Computed values

BaCdSi in Imma was studied in r2SCAN+rVV10, where its atomic volume equals 28.3 A^3/atom.